Simulation summary

Q: What does PBE0-D3(BJ) on r2SCAN+rVV10 geometries give for the reaction Si-CH3 + HCl → Si-Cl + CH4 of one molecule with one Si-CH3 bond in a-SiCN:H (39 at.% H, Si36N22C28H54) (one representative site: d(Si–C) = 1.87 Å, attacked Si neighbors 4 C, leaving C neighbors 3 H + 1 Si, ∠Si–C–X = 111°, 111°, 112° from this bond) (remark: the glass is a bond-switching model)?
A: The calculated Eg (Γ point, unreacted cell without the molecule) is 5.46 eV, the calculated Γ-point band gap of the supercell in the pre-reaction complex is 5.51 eV and the calculated Eg (supercell, Γ, product state) is 5.55 eV.

Task: estimate the rev-vdW-DF2 result for a single As-for-Si substitution in the top atomic layer of the Si-terminated (112) facet of tetragonal-phase WSi2 (remark: this method missed its lab check on pure metals).
Answer: reaction energy of As-for-Si substitution by AsH3 gas, with 3/2 H2(g) and solid Si as by-products -1.38 eV and energy of the impurity at this site relative to the same kind of site 4.4 Å deep (negative means more stable here) -1.27 eV

Task: estimate the PBEsol result for O-deficient, La-doped monoclinic Hf0.5Zr0.5O2 (P21/c), 12.5% of cation sites holding La and 3.12% of O sites empty for charge neutrality (lattice-matched to the polar phase's (111) plane under +2% biaxial strain, own minimum-energy orientation, cation disorder from a single Hf14Zr14La4O62 SQS) (remark: not checked against measurements).
Answer: pseudocubic short-axis length 5.047 Å, intermediate pseudocubic lattice parameter 5.186 Å and largest pseudocubic lattice parameter 5.357 Å

Q: What does r2SCAN molecular dynamics give for the silicon recoil atom in silicon in Fd-3m (144-atom simulation box at 0 K, 4 bonded Si neighbours, knock-on along [-1 -0.32 -0.49] at 54° to the direction towards one of them, Si atom 4.5 Å forward along the recoil axis and 0.6 Å off it) (remark: not checked against measurements; may be too low, as the damage wasn't relaxed; from the kinematics of one head-on collision with a free atom)?
A: The kinematic threshold energy Eth of incident Xe ions for any lasting lattice damage is 25.8 eV and the electron beam energy threshold for any lasting displacement damage is 165 keV.

Task: estimate the PBEsol ΔSCF on r2SCAN+rVV10 geometries result for an Al atom (in C2H6Al; bonded to 2 C, and to O and 2 Ru of the surface) of reacted AlMe3 (split into C2H6Al (on O and Ru) and CH3 (on Ru)) on Ru(0001), with a quarter layer of O in hcp hollows (2×2) (coverage 0.99 per nm²) (remark: not checked against measurements; other products may be lower).
Answer: core-level Al 2p3/2 binding-energy shift (relative to Al bonded to 3 C in gaseous AlMe3, after adding the adsorbate-free surface's work function) -1.19 eV

Q: What does r2SCAN on r2SCAN+rVV10 geometries give for intact adsorbed HfCl4 on AlN (0001) face with adsorbed fluorine (F/top-layer Al atomic ratio = 0.75) (adsorbate coverage of 1.00 per nm²) (remark: the slab has an unscreened polarization field; a bond of the surface opens)?
A: The change in vacuum level on adsorption (after minus before) is 0.69 eV.

Q: What does LAK ΔSCF on r2SCAN geometries give for an In atom (neighbours O at 2.12, 2.15, 2.19 and 2.21 Å; H at 1.80 Å; nearest metal Ga at 3.31 Å; 1.8 Å from the defect) at an O vacancy holding one H (charge +1; as H on metal; the missing O was bonded to 1 In and 2 Ga; nearest metals In at 2.0 Å, Ga at 2.7 Å, Ga at 2.9 Å, Zn at 3.2 Å and Zn at 3.3 Å) in low-density non-crystalline InGaZnO4 (mass density 4.75 g/cm³) (remark: not checked against measurements; a learned potential made the glass; includes a lasting rearrangement of the glass; without the cell's charged background, about 0.2 eV higher per unit of positive charge)?
A: The ΔEB(In 3d) with respect to the pristine-film In average is 0.07 eV.

Q: What does HSE06 on r2SCAN+rVV10 geometries give for antipolar orthorhombic (Pbca) HfO2 with Al on 6.25% of the cation sites and compensating vacancies on 1.56% of the O sites (clamped to the polar phase's (111) plane at 0% biaxial strain, in its own lowest orientation, one quasi-random Hf30Al2O63 cell) (remark: not checked against measurements)?
A: The E_HOMO − E_HOMO(polar Pca2_1 film), anion-aligned is 0.08 eV and the CBM position referenced to the CBM of the polar Pca21 film, using anion alignment is 0.05 eV.

Q: What does HSE06 ΔSCF on r2SCAN+rVV10 geometries give for a C atom (in C2H6HfO2; bonded to 3 H and O; 0.9 Å above the adsorbate-free surface's top heavy atom) of the adsorbed product of the step O-H* + O-Hf(OMe)3* → (O)2Hf(OMe)2* + MeOH (earlier: Hf(OMe)4 monomer binds at O-H and loses OMe as MeOH) on amorphous SiO2 with 4.1 OH per nm² (coverage 0.69 per nm²) (remark: not checked against measurements; one small patch, and a learned potential made the glass; the surface is metastable, as it has a lower form; the product may have lower forms)?
A: The C 1s BE shift referenced to C with 3 H and one O as bonded neighbours in Hf(OMe)4 vapour is 0.60 eV.

Q: What does r2SCAN with half a core hole give for an O atom (neighbours Zn at 1.91 Å (which has 4 O), Zn at 1.95 Å (4 O), Zn at 1.96 Å (5 O), Zn at 2.34 Å (5 O)) in amorphous In-Ga-Zn oxide (In:Ga:Zn = 5:1:6) (defect-free, quenched sample 1, 1 eV broadening, energy scale calibrated to ZnO's measured peak) (remark: not checked against measurements; a learned potential made the glass)?
A: The peak absorption cross section at the oxygen K edge (1st peak out of 2) is 1.16 Mb and the O K-edge absorption cross section at the 2nd of 2 peaks is 0.60 Mb.

Q: What does optB88-vdW//r2SCAN+rVV10 give for the reaction [C2H3O2]* + Ru(EtCp)(dmpd) → dmpd* + [C2H3O2]Ru(EtCp)* (Ru(EtCp)(dmpd) = (2,4-dimethylpentadienyl)(ethylcyclopentadienyl)ruthenium) at a full inhibitor layer of acetic acid (bound by AcOH → C2H3O2* + ½ H2; 5.6 per nm²), less one molecule per cell, on TiN (100), bare (A = 1.78 nm² per cell) (remark: not checked against measurements; from a constrained structure, not a true saddle)?
A: The ΔE‡ relative to the separated reactants is 3.07 eV and the Ea from the adsorbed state is 4.52 eV.

Q: What does r2SCAN+rVV10 give for PCl3 on an otherwise clean Rh(111) surface (associative (non-dissociative) adsorption at 1.01 nm⁻²) (remark: at best metastable, as a reacted form is lower in r2SCAN+rVV10)?
A: The energy cost of deforming the surface to its adsorbed geometry is 0.13 eV, the deformation energy of the adsorbate is 0.07 eV, the interaction energy between the deformed adsorbate and the deformed surface is -2.57 eV, the adsorption energy contribution from nonlocal vdW correlation is -0.52 eV, the change in vibrational zero-point energy (ZPE) due to adsorption is 0.02 eV and the highest adsorbate harmonic frequency is 540 1/cm.

Q: What does scalar-relativistic ωB97M-V give for an isolated pair of neutral O and Ar atoms (lowest electronic state found, relative to the separate atoms) (remark: not checked against measurements)?
A: The V(r = 1.4 Å) is 3.105 eV, the V(r = 1.5 Å) is 2.247 eV, the V(r = 1.6 Å) is 1.827 eV, the V(r = 1.8 Å) is 1.636 eV, the V(r = 2 Å) is 0.970 eV and the V(r = 2.2 Å) is 0.433 eV.

Q: What does transition-state theory on HSE06-D3(BJ)//r2SCAN+rVV10 give for the reaction Mo(CO)6 → Mo(CO)5* + CO at a full inhibitor layer of trichloro(propyl)silane (bound by Si(nPr)Cl3 + H* → SiC3H7Cl2* + HCl; 2.6 per nm²), less one molecule per cell, on amorphous Si3N4 with 4.3×10¹⁴ cm⁻² NH2 and 4.3×10¹⁴ cm⁻² NH (supercell area 1.16 nm², p_gas = 10 Pa) (remark: not checked against measurements; its edge-sharing tetrahedra may be unusually reactive; one patch of a glass that a learned potential made; the slab has a lower form; with estimated vibrations)?
A: The Arrhenius activation energy of the reaction from the adsorbed state at 250 °C is 1.90 eV, the log10(k/s⁻¹) from the adsorbed state at 250 °C is -6.0, the decadic logarithm of the reverse reaction rate constant, k in s⁻¹, at 250 °C is 5.7 and the base-10 logarithm of the reactive sticking coefficient, 250 °C is -18.0.

Task: estimate the ωB97M(2)//PBE0-D3(BJ) result for the gas-phase reaction B(NiPr2)3 → B(NHiPr)(NiPr2)2 + propene (remark: not checked against measurements).
Answer: one-step activation enthalpy at 298 K 289.7 kJ/mol

Q: What does binary-encounter-Bethe (BEB) theory on Hartree-Fock orbitals with an ωB97M-V threshold give for gaseous SnH2(vinyl) (name: dihydrido(vinyl)tin) (remark: not checked against measurements)?
A: The peak total electron-impact ionisation cross-section is 9.90 Å² and the electron energy at the peak of the ionisation cross section is 61 eV.